compound & space group & case & theory & remark & result \\
\hline
wurtzite aluminum nitride & P6$_3$mc, no. 186 & Be–vacancy defect pair ($\mathrm{Be_{Al}}$–$\mathrm{Va_{N}}$), charge 0, atom: Be with 3 N at 1.71 Å, part of the defect & r2SCAN ΔSCF & such values missed their lab check, which had only other elements; functionals differ on Be's initial-state shifts & initial-state Be 1s binding-energy shift with respect to the Be_Al defect with charge -1 0.50 eV; final-state contribution to the Be 1s core-level shift relative to Be on the Al site in charge state -1 0.19 eV \\
wurtzite gallium nitride & - & Zn–Be defect pair ($\mathrm{Zn_{Ga}}$–$\mathrm{Be_{i}}$), charge +1, atom: Be with 3 N at 1.65 to 1.75 Å, 1 Zn at 2.23 Å and 4 Ga at 2.27 to 2.61 Å, part of the defect & r2SCAN ΔSCF & such values missed their lab check, which had only other elements; functionals differ on Be's initial-state shifts & initial-state Be 1s binding-energy shift with respect to the Be_Ga defect with charge -1 2.15 eV; final-state contribution to the Be 1s core-level shift relative to Be on the Ga site in charge state -1 0.01 eV \\
c-boron arsenide & - & Be–vacancy defect pair ($\mathrm{Be_{B}}$–$\mathrm{Va_{As}}$), charge 0, atom: Be with 3 As at 2.18 Å, part of the defect & r2SCAN ΔSCF & such values missed their lab check, which had only other elements; one k-point can split like atoms by about 0.3 eV; functionals differ on Be's initial-state shifts & initial-state Be 1s binding-energy shift with respect to the Be_B defect with charge -1 1.83 eV; final-state contribution to the Be 1s core-level shift relative to Be on the B site in charge state -1 -0.13 eV \\